Si, Zrᵢ defect, charge +2, spin 1, about C3v symmetry by r²SCAN on HSE06 geometries => net spin on all the Si atoms 1.38 electrons, net spin on all the Zr atoms 0.62 electrons